Computed values

Within DFT (r2SCAN), zinc telluride (F-43m, no. 216) ((111)[1-10] shear loading, all other σij = 0) is found to have a Cauchy shear stress τ under 21% shear deformation of 3.30 GPa, a Cauchy shear stress τ under 24.5% shear deformation of 3.59 GPa, a Cauchy shear stress τ under 28% shear deformation of 3.81 GPa, a Cauchy shear stress τ under 31.5% shear deformation of 4.00 GPa, a Cauchy shear stress τ under 35% shear deformation of 4.14 GPa and a Cauchy shear stress τ under 38.5% shear deformation of 4.23 GPa.
hafnium disulfide (P-3m1, no. 164) (1T polytype, shear on the (0001) plane along [1-100], all other stress components relaxed) was studied in r²SCAN+rVV10 (remark: the indices depend on the axes' setting, which may be turned 180° about c from the usual one), where its Cauchy shear stress τ under 10.5% shear deformation equals 0.43 GPa and its Cauchy shear stress τ under 14% shear deformation equals 0.35 GPa.
Within DFT (r2SCAN), an ordered alloy with C on 1 of 8 P sites in indium phosphide (F-43m, no. 216) (cell formula In8P7C, SG F-43m, charge 0, shear plane (111), shear direction [11-2], other σij = 0) is found to have a Cauchy shear stress τ under 38.5% shear deformation of 4.42 GPa.
Ti2AlC (P63/mmc) (MAX-phase structure, in shear on (0001) along [2-1-10], other stresses relaxed) was studied in DFT (PBEsol), where its Cauchy shear stress τ under 1.4% shear deformation equals 1.62 GPa, its Cauchy shear stress τ under 3.5% shear deformation equals 3.97 GPa, its Cauchy shear stress τ under 7% shear deformation equals 7.39 GPa, its Cauchy shear stress τ under 10.5% shear deformation equals 9.82 GPa, its Cauchy shear stress τ under 12.2% shear deformation equals 10.5 GPa and its Cauchy shear stress τ under 14% shear deformation equals 10.8 GPa.
Within RPBE, Ge3N4 (P63/m) (β-Si3N4-type structure, in shear on (0001) along [-12-10], other stresses relaxed) is found to have a Cauchy shear stress τ under 21% shear deformation of 12.5 GPa, a Cauchy shear stress τ under 22.8% shear deformation of 13.3 GPa, a Cauchy shear stress τ under 23.6% shear deformation of 13.5 GPa and a Cauchy shear stress τ under 24.1% shear deformation of 13.4 GPa.
Co (P63/mmc) (under a constant hydrostatic pressure of 4 GPa, in shear on (0001) along [1-100], other stresses relaxed, stress and strain counted from the hydrostatic state) was studied in DFT (PBEsol), where its Cauchy shear stress τ under 1.4% shear deformation equals 1.65 GPa, its Cauchy shear stress τ under 3.5% shear deformation equals 4.05 GPa, its Cauchy shear stress τ under 7% shear deformation equals 7.36 GPa, its Cauchy shear stress τ under 8.8% shear deformation equals 8.27 GPa, its Cauchy shear stress τ under 9.5% shear deformation equals 8.37 GPa and its Cauchy shear stress τ under 10.5% shear deformation equals 8.20 GPa.
hafnium oxide (Pca2_1, no. 29) (polar o-phase (b < c < a setting), (001)[100] shear, remaining stresses relaxed) was studied in DFT (r2SCAN), where its Cauchy shear stress τ under 1.4% shear deformation equals 1.37 GPa, its Cauchy shear stress τ under 3.5% shear deformation equals 3.33 GPa, its Cauchy shear stress τ under 5.2% shear deformation equals 4.79 GPa, its Cauchy shear stress τ under 6.1% shear deformation equals 5.35 GPa, its Cauchy shear stress τ under 7% shear deformation equals 5.77 GPa and its Cauchy shear stress τ under 7.4% shear deformation equals 5.85 GPa.
Within RPBE, cobalt aluminide (Pm-3m, no. 221) ((123)[-1-11] shear loading, all other σij = 0) is found to have a Cauchy shear stress τ under 42% shear deformation of 11.0 GPa.